At the r²SCAN+U level, a (0 1 1) slab of MoO<sub>7</sub>Y<sub>3</sub> in No. 20 shows a ΔE<sub>ads</sub>(H<sub>2</sub>O) at a metal/metalloid cation site of -1.02 eV, a ΔE<sub>ads</sub>(NH<sub>3</sub>) at a metal/metalloid cation site of -0.91 eV and an adsorption energy difference (H<sub>2</sub>O minus NH<sub>3</sub>) at a metal or metalloid cation site of -0.10 eV.